First-principles data

crystal, case, functional, remark, result
SiHBr* → SiBr* + H* on the Si-terminated Mo5Si3(110) surface, -, r²SCAN+rVV10//rev-vdW-DF2, the same calculation in rev-vdW-DF2 missed its lab check, energy barrier for the surface reaction from the adsorbed initial state 0.45 eV
dissociation of adsorbed C2H6 into 2 adsorbed CH3 on the Al-terminated NiAl(100) surface, -, r²SCAN+rVV10//rev-vdW-DF2, the same calculation in rev-vdW-DF2 missed its lab check, energy barrier for the surface reaction from the adsorbed initial state 2.03 eV; saddle-point energy with respect to the gaseous reactant 1.85 eV
SiH3N(CH3)2* dissociation to SiH2N(CH3)2* + H* on the CoSi2(110) surface exposing both Co and Si, -, rev-vdW-DF2, "this method missed its lab check; an adsorbed state has a lower form, perhaps behind a barrier; it probably has a faster way to split; DFT didn't follow the whole path", energy barrier for the surface reaction from the adsorbed initial state 0.11 eV
"N(CH3)2* → CH3NCH2* + H* on C-precovered, Al-terminated Al3Ti(110) (11.4 C/nm²)", 1.4 nm² cell, rev-vdW-DF2, "this method missed its lab check on clean surfaces' barriers; the surface itself rearranges; an adsorbed state may be short-lived; the barrier may be too high, as the path starts above the reactants' lowest state; may include a further rebuilding of the surface", energy barrier for the surface reaction from the adsorbed initial state 1.24 eV
dissociation of adsorbed Rh(acac)(CO)2 into adsorbed Rh(acac)(CO) and CO on Rh(111) holding 15.9 Zn adatoms per nm², "1.57 nm² cell, acac: acetylacetonate", r²SCAN+rVV10//rev-vdW-DF2, the same calculation in rev-vdW-DF2 missed its lab check on clean surfaces' barriers; the slab's lower magnetic state isn't used, energy barrier for the surface reaction from the adsorbed initial state 0.63 eV; saddle-point energy with respect to the gaseous reactant -0.51 eV
the reaction Ru(tmm)(CO)3* → Ru(CO)3* + tmm* on Ru(10-15) precovered with 8.9 CO per nm², "1.69 nm² cell, tmm: trimethylenemethane", RPBE//rev-vdW-DF2, "an adsorbed state may be short-lived; the saddle has no imaginary mode on a rigid slab; the reactant is unbound in this method, so this means little", energy barrier for the surface reaction from the adsorbed initial state 0.61 eV
reaction HfHCpCl2* → HfCpCl2* + H* on Hf/N-terminated HfN(100), -, r²SCAN+rVV10//rev-vdW-DF2, the same calculation in rev-vdW-DF2 missed its lab check, energy barrier for the surface reaction from the adsorbed initial state 1.06 eV
the reaction Co(acac)2* → Co(CH3C(O)CHC(CH2)O)(acac)* + H* on Co/Si-terminated CoSi(100) precovered with 5.1 CH3 per nm², "1.56 nm² cell, acac: acetylacetonate", rev-vdW-DF2, this method missed its lab check on clean surfaces' barriers, energy barrier for the surface reaction from the adsorbed initial state 0.95 eV
SiH3CH3* → CH3* + SiH3* on Si-terminated NiSi2(111) with 1.7 PF3 nm⁻² preadsorbed, 1.15 nm² cell, optB88-vdW//rev-vdW-DF2, the same calculation in rev-vdW-DF2 missed its lab check on clean surfaces' barriers, energy barrier for the surface reaction from the adsorbed initial state 1.67 eV; saddle-point energy with respect to the gaseous reactant 1.25 eV
decomposition AlH(CH3)I* → AlHI* + CH3* on θ-CuAl2(101) with Al/Cu termination, -, r²SCAN+rVV10//rev-vdW-DF2, the same calculation in rev-vdW-DF2 missed its lab check, energy barrier for the surface reaction from the adsorbed initial state 0.61 eV; saddle-point energy with respect to the gaseous reactant -1.33 eV
the reaction AlFI3* → AlI3* + F* on Al-terminated D023-ZrAl3(110), -, RPBE//rev-vdW-DF2, DFT didn't follow the whole path, energy barrier for the surface reaction from the adsorbed initial state 0.83 eV
bond scission in adsorbed SiICH2CHCH2 yielding SiCH2CHCH2* + I* on the Ni/Si termination of NiSi(010) (Miller indices for b < a < c), -, RPBE//rev-vdW-DF2, -, energy barrier for the surface reaction from the adsorbed initial state 0.20 eV
reaction IrF6* → IrF5* + F* on Si-terminated IrSi(011) (axes b < a < c) precovered with 3.8 N(CH3)2 per nm², 1.57 nm² cell, r²SCAN+rVV10//rev-vdW-DF2, "the same calculation in rev-vdW-DF2 missed its lab check on clean surfaces' barriers; the layer rearranges into a higher form than its reference, and a lower one may exist", energy barrier for the surface reaction from the adsorbed initial state 0.40 eV
dissociation SiH3N(CH3)2* → SiH2N(CH3)2* + H* on the mixed Ru/Si-terminated RuSi(110) surface (CsCl structure) precovered with 4.1 N(CH3)2 per nm², 0.97 nm² cell, RPBE//rev-vdW-DF2, "the surface itself rearranges; the layer rearranges into a higher form than its reference, and a lower one may exist; a pose with a barely broken bond is lower; an adsorbed state may be short-lived; an earlier saddle may be higher; the reactant is unbound in this method, so this means little; the top lies below the separated reactants or products", energy barrier for the surface reaction from the adsorbed initial state -0.07 eV
the reaction O2* → 2 O* on Si-terminated Mo3Si(110) precovered with 17.0 O per nm², 1.35 nm² cell, rev-vdW-DF2, this method missed its lab check on clean surfaces' barriers; the surface itself rearranges; the layer rearranges into a lower form than its reference; an adsorbed state may be short-lived; it may split as it lands; the layer has a lower arrangement that the search missed; counts from the reactant's rearranged layer; the search may have missed a lower arrangement of the layer; may include a further rebuilding of the surface, energy barrier for the surface reaction from the adsorbed initial state 0.51 eV
decomposition of surface-bound NH3 to surface-bound NH2 and H on Mo(321) with 9.0 coadsorbed CO per nm², 1.11 nm² cell, rev-vdW-DF2, this method missed its lab check on clean surfaces' barriers; the layer has a lower arrangement that the search missed; the search may have missed a lower arrangement of the layer, "energy barrier for the surface reaction from the adsorbed initial state 1.23 eV; ΔE_a,app (covered − clean), with gas-phase reference states 0.30 eV"